Computed values

At the RPA@r2SCAN level, TaMoCN (space group P63mc) (P3m1 order with 25% unlike pairs) (remark: doubtful: a label or description may not fit the structure that was computed) shows an energy relative to the P3m1 order with 12% unlike pairs of 23.22 meV/atom.